Formula & Space group & System & Functional & Remark & Result \\
\hline
Sn3HgSbAs(010) slab & P21/m, #11 & 6.1-Å-thick slab & PBEsol & - & density of electronic states g(E) within roughly 0.2 eV on either side of the Fermi level 0.343 states/eV per atom \\
RhTeS2 & R-3m & - & BEEF-vdW & - & density of electronic states g(E) within roughly 0.2 eV on either side of the Fermi level 0.316 states/eV per atom; ⟨vF⟩ 5.876 10⁵ m/s \\
BaSrAl2 & Cmcm & (110) surface, 8.8 Å film & HSE06 & - & density of electronic states g(E) within roughly 0.2 eV on either side of the Fermi level 0.777 states/eV per atom \\
GdAl2Si2 (gadolinium aluminum silicide) & P-3m1, #164 & (11-20)-oriented surface, 8.3-Å-thick slab & r2SCAN & - & density of electronic states g(E) within roughly 0.2 eV on either side of the Fermi level 0.380 states/eV per atom; electron spin polarization in an energy window around EF 16.54 %; maximum local spin moment 6.969 μB \\
Co2CuSn4 intermetallic & R-3m, #166 & - & r²SCAN+rVV10 & - & density of electronic states g(E) within roughly 0.2 eV on either side of the Fermi level 0.505 states/eV per atom \\
Ti5MnRh4 intermetallic & P4/mmm, #123 & (110)-oriented surface, 4.2-Å-thick slab & HSE06 & doubtful & density of electronic states g(E) within roughly 0.2 eV on either side of the Fermi level 0.542 states/eV per atom \\
Sc2Pt4AlGe & Amm2 & (010) surface, 7.0 Å film & r2SCAN & - & density of electronic states g(E) within roughly 0.2 eV on either side of the Fermi level 0.409 states/eV per atom \\
V3Rh7 intermetallic & - & (100)-cut slab, film thickness ~13 Å, {110}-oriented with respect to the parent cubic axes, Co in place of the outermost Rh & r2SCAN & doubtful & density of electronic states g(E) within roughly 0.2 eV on either side of the Fermi level 0.919 states/eV per atom; electron spin polarization in an energy window around EF -27.79 %; maximum local spin moment 1.980 μB \\
TiTa4Mo5 intermetallic & P4/mmm, #123 & (101)-oriented surface, 9.4-Å-thick slab & HSE06 & doubtful & density of electronic states g(E) within roughly 0.2 eV on either side of the Fermi level 0.645 states/eV per atom \\
Mn3Co2 & C2/c & (001) surface, 8.7 Å film & LDA & doubtful & density of electronic states g(E) within roughly 0.2 eV on either side of the Fermi level 1.454 states/eV per atom; electron spin polarization in an energy window around EF -2.36 %; maximum local spin moment 3.248 μB \\
TiNb5 & Cmmm & (100) surface, 6.9 Å film & HSEsol & - & density of electronic states g(E) within roughly 0.2 eV on either side of the Fermi level 1.016 states/eV per atom \\
In2Sn intermetallic & C2/m, #12 & (001)-oriented surface, 13.0-Å-thick slab & PBEsol & doubtful & density of electronic states g(E) within roughly 0.2 eV on either side of the Fermi level 0.468 states/eV per atom \\
Ni6Zn2N (nickel zinc nitride) & Fm-3m, #225 & (111)-oriented surface, 4.2-Å-thick slab & r²SCAN+rVV10 & - & density of electronic states g(E) within roughly 0.2 eV on either side of the Fermi level 0.886 states/eV per atom \\
SrCoSi (strontium cobalt silicide) & P4/nmm, #129 & (100)-oriented surface, 5.8-Å-thick slab & PBEsol & - & density of electronic states g(E) within roughly 0.2 eV on either side of the Fermi level 0.777 states/eV per atom \\
NpPd2Si2 (neptunium palladium silicide) & I4/mmm, #139 & (100)-oriented surface, 6.0-Å-thick slab & r2SCAN & not the ground state & density of electronic states g(E) within roughly 0.2 eV on either side of the Fermi level 0.614 states/eV per atom; electron spin polarization in an energy window around EF 9.60 %; maximum local spin moment 4.086 μB \\
NbPt2 intermetallic & I4/mmm, #139 & (110)-oriented surface, 7.2-Å-thick slab & r²SCAN+rVV10+SOC & - & density of electronic states g(E) within roughly 0.2 eV on either side of the Fermi level 0.594 states/eV per atom \\
SrMg2InGe (strontium magnesium indium germanide) & I4mm, #107 & (100)-oriented surface, 6.8-Å-thick slab & PBEsol & - & density of electronic states g(E) within roughly 0.2 eV on either side of the Fermi level 0.452 states/eV per atom \\
ZrCuGeAs & P4/nmm & - & HSE06 & - & density of electronic states g(E) within roughly 0.2 eV on either side of the Fermi level 0.115 states/eV per atom \\
Sr2Sn2Bi intermetallic & - & (110)-cut slab, ca. 9 Å thick, in the ordered crystal's own setting, outermost Sn sites occupied by Ge & HSE06 & doubtful & density of electronic states g(E) within roughly 0.2 eV on either side of the Fermi level 0.558 states/eV per atom \\
Ag3Br2Cl2(110) slab & P-1, #2 & 9.2-Å-thick slab & HSE06 & - & density of electronic states g(E) within roughly 0.2 eV on either side of the Fermi level 0.240 states/eV per atom \\
Hf6CuZn5 intermetallic & Immm, #71 & (001)-oriented surface, 13.8-Å-thick slab & HSE03 & - & density of electronic states g(E) within roughly 0.2 eV on either side of the Fermi level 0.600 states/eV per atom \\
GdRuSi (gadolinium ruthenium silicide) & P4/nmm, #129 & (100)-oriented surface, 4.2-Å-thick slab & v2-sregTM & - & density of electronic states g(E) within roughly 0.2 eV on either side of the Fermi level 1.046 states/eV per atom; electron spin polarization in an energy window around EF 0.76 %; maximum local spin moment 6.851 μB \\
Sc2InS & - & (11-20) film, about 9 Å thick (on the ordered crystal's own axes), with Te for the outermost S & LDA & - & density of electronic states g(E) within roughly 0.2 eV on either side of the Fermi level 0.801 states/eV per atom \\
CoNi2 intermetallic & - & (0001)-cut slab, film thickness ~12 Å, {111}-oriented with respect to the parent cubic axes, Pt in place of the outermost Ni & BLYP & - & density of electronic states g(E) within roughly 0.2 eV on either side of the Fermi level 1.194 states/eV per atom; electron spin polarization in an energy window around EF -69.66 %; maximum local spin moment 1.772 μB \\
MoPAs & C2/m & - & r²SCAN+SOC & - & density of electronic states g(E) within roughly 0.2 eV on either side of the Fermi level 0.229 states/eV per atom \\
HfTaAg intermetallic & P4/nmm, #129 & (110)-oriented surface, 14.4-Å-thick slab & PBEsol & - & density of electronic states g(E) within roughly 0.2 eV on either side of the Fermi level 0.866 states/eV per atom \\
Ta3W2Mo intermetallic & - & (100)-cut slab, ca. 8 Å thick, in the ordered crystal's own setting, outermost W sites occupied by Ru & r2SCAN & - & density of electronic states g(E) within roughly 0.2 eV on either side of the Fermi level 0.896 states/eV per atom \\
FePt4 intermetallic & I4/m, #87 & (110)-oriented surface, 4.3-Å-thick slab & r2SCAN & - & density of electronic states g(E) within roughly 0.2 eV on either side of the Fermi level 1.129 states/eV per atom; electron spin polarization in an energy window around EF -42.27 %; maximum local spin moment 3.475 μB \\
Mg2InBi intermetallic & Pmmn, #59 & (100)-oriented surface, 13.3-Å-thick slab & vdW-DF3-opt1 & doubtful: the cells may differ in a second way, such as a distortion that only some of them made, so their differences needn't come from the stated change & density of electronic states g(E) within roughly 0.2 eV on either side of the Fermi level 0.486 states/eV per atom \\
TaW2Mo4 intermetallic & Cm, #8 & (010)-oriented surface, 6.3-Å-thick slab & HSE06 & - & density of electronic states g(E) within roughly 0.2 eV on either side of the Fermi level 0.646 states/eV per atom \\
ScPd7Ge2 & I4/mmm & (100) surface, 8.0 Å film & r2SCAN & - & density of electronic states g(E) within roughly 0.2 eV on either side of the Fermi level 0.368 states/eV per atom \\
ScRh6Ga5 intermetallic & Cmmm, #65 & (010)-oriented surface, 19.2-Å-thick slab & HISS & - & density of electronic states g(E) within roughly 0.2 eV on either side of the Fermi level 0.222 states/eV per atom \\